Simulation summary

| formula | symmetry | case | functional | remark | result |
|---|---|---|---|---|---|
| Zr₂TiS₆ | No. 164 | neutral sulfur monovacancy (site 1 of 3), 36-atom supercell | r2SCAN+D3(BJ) | - | average outward relaxation of the first-neighbor shell around the defect 0.290 angstrom; largest host-atom relaxation distance 0.295 angstrom |
| hexagonal yttrium sesquioxide | No. 164 | arsenic on the oxygen site (4-fold site), with 11.1% arsenic | Hartree-Fock | - | net spin magnetic moment per cell 1 μ_B; largest local spin magnetic moment μ_spin 0.395 μ_B |
| LaAlF6 | Fm-3m | - | DFT-PBEsol | - | a-axis lattice constant 8.258 angstrom; calculated density 3.301 g/cm³; mean nearest-neighbour distance 1.877 angstrom; La–neighbour distance averaged over the 6 closest atoms 2.314 angstrom |
| Mg₄Pd₂Ag₃(101̄0) slab | No. 164 | slab thickness = 3.9 Å | r2SCAN+D3(BJ)-ATM | - | surface energy σ 1.32 J/m² |
| MoNi5 | F-43m | Re substituting for Mo, 1 in 4 | DFT-PBEsol | - | a-axis lattice constant 6.446 angstrom; average bond length at the dopant site (16 nearest neighbors) 2.691 angstrom; change in average atomic volume -0.324 % |
| Ir₃NiB₃ | No. 148 | selenium on the boron site, with 8.33% selenium | DFT (r2SCAN) | - | a-axis lattice constant 6.265 angstrom; cell parameter along the c axis 14.14 angstrom; average bond length at the dopant site (8 nearest neighbors) 2.553 angstrom; change in average atomic volume 4.586 % |
| Sc₃MoN₄(0 1 0) slab | No. 13 | slab thickness = 12.4 Å | hybrid DFT (HSE06) | - | VBM depth below vacuum 2.03 eV |
| Mg₃SnSTeSe₂ | No. 8 | - | hybrid DFT (HSE06) | - | photon energy at which the absorption coefficient reaches 10 μm⁻¹ 2.414 eV; reflectance (589 nm) 31.46 %; refractive index at 589 nm 3.555; k (589 nm) 0.024; refractive index at 193 nm 1.837; k (193 nm) 2.009 |
| Ir₂Cu₃Al₃ | No. 156 | neutral copper monovacancy (next to 4 Al, 3 Cu and 4 Ir), 32-atom supercell | vdW-DF2 | - | electronic density of states near the Fermi level (within about 0.4 eV) 0.374 states/eV per atom |
| wolframite-type GaTaO4 | P2/c | - | SevenNet-0+D3(BJ) (machine-learned potential) | - | cell volume per atom 10.8 Å³/atom |
| RhZn₂Ga | No. 194 | - | r2SCAN+D3(BJ) | - | cell volume per atom 14.8 Å³/atom |
| barium nickel trioxide | No. 186 | - | PBEsol+DMFT | - | maximum PM-phase persistent d-shell moment 0.019 μ_B; instantaneous d-shell moment (maximum over sites) 1.181 μ_B |
| Ru₂Ir(101̄0) slab | No. 164 | slab thickness = 7.0 Å | DFT (r2SCAN) | - | mean nearest-neighbour distance 2.606 angstrom; geometric slab thickness excluding atomic radii 5.250 angstrom; minimum nearest-neighbour distance 2.589 angstrom |
| Ba₂TaAs₃ | No. 63 | neutral arsenic-on-tantalum antisite, pure-element reservoirs, 24-atom supercell | DFT (r2SCAN) | - | E_f 3.07 eV |
| CaMgSb2 | Pmmn | - | DFT-PBEsol | - | formation enthalpy -0.67 eV/atom |
| Tl₂ZrBr₆ | No. 12 | zinc on the thallium site, on 1 of 8 sublattice sites | DFT-PBEsol | - | substitutional energy 1.81 eV |
| FePd6Au5 | Cmmm | (010) surface, 17.9 Å film | EAM (force field) | - | surface energy σ 1.35 J/m² |
| fluorite plutonia | - | - | LDA+U | doubtful | electronic density of states near the Fermi level (within about 0.4 eV) 0.766 states/eV per atom; spin polarization near the Fermi level 100 % |
| CeH₂P₂O₆ | No. 164 | two-dimensional crystal, 3L | HSE06+D3 | - | CBM depth below vacuum 4.39 eV |
| CsHSe(1 1 0) slab | No. 11 | slab thickness = 10.8 Å | mBEEF | - | VBM depth below vacuum 4.66 eV |
| CaSnN2 | R-3m | (10-10) surface, 9.5 Å film | DFT-PBEsol | - | surface energy σ 2.29 J/m² |
| AgCdInS₃ | No. 8 | - | DFT (r2SCAN) | doubtful | directionally averaged hole effective mass (harmonic mean) 0.981 m_0 |
| BaCaAu2As2 | P-3m1 | (11-20) surface, 6.7 Å film | DFT (r2SCAN) | doubtful: it includes the strain energy of another functional's geometry | surface energy σ 0.82 J/m² |
| Na2HSI | P21/m | Cl substituting for S, 1 in 8 | GAM | doubtful: the cell isn't fully relaxed | net spin magnetic moment per cell 1.001 μ_B; largest local spin magnetic moment μ_spin 0.277 μ_B |